Computed values

According to r2SCAN+rVV10, MnN₄H₈Cl₂ (C2/m, monoclinic) has a bulk over shear modulus of 1.98, a longitudinal sound speed of 4.71 km/s, a transverse sound speed of 2.58 km/s, a mean sound speed of 2.88 km/s, a Debye temperature of 403 K and a minimum lattice thermal conductivity of 1.2 W/(m K).
At the r2SCAN level, HfZrTiNi₃PdAs₄ (Pm, monoclinic) shows a resistivity times mean free path along worst axis of 235 ×10⁻¹⁶ Ω m².
At the r2SCAN level, Pr₂ZrS₅ (Pnma, orthorhombic) shows a field gradient Vzz (Zr) of -5.13 ×10²¹ V/m², a field gradient's asymmetry (Zr) of 0.90, a quadrupole coupling size (Zr) of 21.8 MHz and a highest NQR line (Zr) of 5.87 MHz.
At the r2SCAN level, ZnGa₃ON₃ (P1, triclinic) shows an electrons per atom (filled shells, O 2p) of 5.0, a band centre from the Fermi level (filled shells, O 2p) of -5.86 eV, an electrons per atom (filled shells, N 2p) of 4.4 and a band centre from the Fermi level (filled shells, N 2p) of -4.08 eV.
At the HSE06 level, Na₂USe₃ (C2/m, monoclinic) shows a calculated least direct gap of 2.20 eV.
According to r2SCAN + SOC, W3MoSe2S6 (P-6m2) has a r2SCAN gap with the coupling of 0.55 eV.
According to HSE06, RuIrGaSi (F4̄3m, cubic) has a calculated band gap of 0.00 eV.
At the r2SCAN level, Sc₄AlGeN₂ (P6̄m2, hexagonal) shows an electrons per atom (filled shells, Ge 4p) of 3.0, a band centre from the Fermi level (filled shells, Ge 4p) of -2.59 eV, an electrons per atom (filled shells, N 2p) of 4.2 and a band centre from the Fermi level (filled shells, N 2p) of -4.13 eV.
At the r2SCAN level, Nd₄N₂Se₃ (C2/c, monoclinic) shows an elastic constant (C11) of 126 GPa, an elastic constant (C12) of 44.4 GPa, an elastic constant (C13) of 48.3 GPa, an elastic constant (C22) of 139 GPa, an elastic constant (C23) of 50.6 GPa and an elastic constant (C33) of 95.9 GPa.
At the r2SCAN level, Pt₂ZnAl₂ (P3̄m1, trigonal) shows a states at the Fermi level per eV per atom of its element (Pt 5d) of 0.18, a states at the Fermi level per eV per atom of its element (Zn 3d) of 0.013 and a states at the Fermi level per eV per atom of its element (Al 3p) of 0.33.
According to r2SCAN, ErNi₂B₂ (C2/c, monoclinic) has a field gradient Vzz (Ni) of -2.45 ×10²¹ V/m², a field gradient's asymmetry (Ni) of 0.94, a quadrupole coupling size (Ni) of 9.59 MHz, a highest NQR line (Ni) of 5.45 MHz, a field gradient Vzz (B) of 0.85 ×10²¹ V/m² and a field gradient's asymmetry (B) of 0.58.
At the r2SCAN level, Pd4Zn3 (R-3) shows a mean Bader charge (Pd) of -0.37 e and a mean Bader charge (Zn) of 0.50 e.